crystal, case, functional, remark, energy of the +1/0 transition level relative to the valence-band edge of GaN [eV]
a Si dangling bond (backed by three N) with added SH near the interface of Si3N4 on the polar faces of GaN, "1.0 Å into the amorphous Si3N4 from interface 2, the N face, (000-1), of GaN against Si3N4", TASK, one site in one model; one charge is only metastable; the glass itself may hold the carrier; a lower structure may be missing; the passivant also bonds to other atoms; a nearby site is lower; a lower state of another sort isn't counted; the same calculation in HSE06 missed its lab check, 0.23